Within r²SCAN on HSE06 geometries, the Mn(i) defect in Ge (at the measured lattice, charge +1, spin 2, about C3v symmetry, nucleus: Ge with 4 Ge at 2.44 to 2.45 Å, 6.32 Å from the atom with the most spin, mean of 6 alike) (remark: the isotropic part lacks core polarization) is found to have an a_iso(⁷³Ge) of 1.90 MHz and a ⁷³Ge anisotropic hf coupling A_aniso (A∥ = A_iso + 2A_aniso) of -0.05 MHz.
Within PBEsol on HSE06 geometries, the Co(Ge) defect in rutile GeO2 (P42/mnm, #136) (charge -2, spin 3/2, about D2h symmetry, nucleus: Ge with 6 O at 1.81 to 1.93 Å, 2.84 Å from the atom with the most spin, mean of 2 alike) (remark: the isotropic part lacks core polarization) is found to have an a_iso(⁷³Ge) of 4.39 MHz and a ⁷³Ge anisotropic hf coupling A_aniso (A∥ = A_iso + 2A_aniso) of -0.08 MHz.
Sn on Ge's site next to a vacancy of Si in zinc-blende SiGe (F-43m) (an ordered alloy, charge 0, spin 1, about C3v symmetry, nucleus: Ge with 4 Si at 2.40 to 2.44 Å, 4.04 Å from the atom with the most spin, mean of 3 alike) was studied in HSE06 (remark: the ground state is unsure; probably depends on the cell's size; the isotropic part lacks core polarization), where its a_iso(⁷³Ge) equals -2.53 MHz and its ⁷³Ge anisotropic hf coupling A_aniso (A∥ = A_iso + 2A_aniso) equals -0.67 MHz.